## La4Se7S [P1]
DFT-PBEsol results
volume per atom: 24.6 Å³/atom

## AlIn<sub>2</sub>Pt<sub>2</sub> [Cm]
RPA@r2SCAN results
ΔH<sub>mix</sub> relative to Pt<sub>2</sub>In<sub>3</sub> (P-3m1) and Pt<sub>2</sub>Al<sub>3</sub> (P-3m1): 69.22 meV atom⁻¹

## LaY3In2 [Pmc21], (110) surface, 14.0 Å film
DFT-PBEsol results
mean nearest-neighbour (NN) spacing: 3.120 Å
film thickness measured between the outermost atomic centers: 12.50 Å
minimum nearest-neighbour distance: 2.980 Å

## Ba<sub>2</sub>O<sub>9</sub>V<sub>3</sub> [P2<sub>1</sub>], Ge<sub>O</sub> defect (site 7 of 9), 1 in 18
DFT-PBEsol results
net μ<sub>spin</sub> per cell: 2 μB
maximum site-projected spin moment: 1.079 μB

## Cd<sub>3</sub>HgS<sub>2</sub>Se<sub>2</sub> [Amm2]
DFT-PBEsol results
remark: doubtful: the gap is so narrow that the bands may be inverted
m<sub>h</sub>* (harmonic average over directions): 0.077 m₀

## CoSiSr (100) [P4/nmm], 3.9 Å film
r2SCAN+rVV10 results
surface energy γ: 1.30 J/m²

## FePd5Au2 [I4/mmm]
HISS results
N(E) within ~0.4 eV of E<sub>F</sub>: 0.452 states/eV per atom
maximum site-projected spin moment: 3.956 μB

## Cd2ZnS2Te [Imm2], (010) surface, 8.4 Å film
DFT-HSE06 results
ionization potential (IP): 5.58 eV

## rhombohedral TmC3O6H3 [R3m], S replacing O (S_O) (3-fold site), 16.7% S substitution
DFT-PBEsol results
N(E) within ~0.4 eV of E<sub>F</sub>: 0.461 states/eV per atom
spin polarization near the Fermi level: -84.49 %
net μ<sub>spin</sub> per cell: 2 μB
maximum site-projected spin moment: 1.740 μB

## SnB2O3F2 [P31m], sheet, 2 layers
optB86b-vdW results
remark: doubtful
work function: 10.52 eV

## Co<sub>2</sub>LaY [Amm2]
optPBE-vdW results
N(E) within ~0.4 eV of E<sub>F</sub>: 1.153 states/eV per atom

## Co<sub>2</sub>Hf<sub>3</sub>Si<sub>4</sub> [C2/m]
DFT-HSE06 results
N(E) within ~0.4 eV of E<sub>F</sub>: 0.385 states/eV per atom